First-principles data

| compound | case | method | minimum nonbonded H(ads)···C(surf) distance [angstrom] | largest Hf-N bond length change upon adsorption [angstrom] |
|---|---|---|---|---|
| Hf(NMe2)4 adsorbed on a free sheet of graphene | coverage 0.77 per nm², intact | r2SCAN+rVV10 | 2.76 | 0.016 |